Calculated properties

Formula	Space group	Functional	Drude plasma frequency [eV]	RMS Fermi velocity [×10⁵ m/s]	Electrical resistivity times electron MFP [×10⁻¹⁶ Ω m²]	Minimum plasma frequency [eV]	ħω_p (max) [eV]	Product of resistivity and electron mean free path along the most favourable axis [×10⁻¹⁶ Ω m²]
Au8Zn2Si	Cm	DFT-r2SCAN	5.23	9.23	17.2	4.39	5.79	14.2